DFT results

Ag2In (Cmcm), (001)-plane biaxial strain: -0.75% / HISS / computed bandgap: 0.00 eV
RbLi2InBr5Cl (P1), at 4 gigapascals / LDA / computed bandgap: 2.92 eV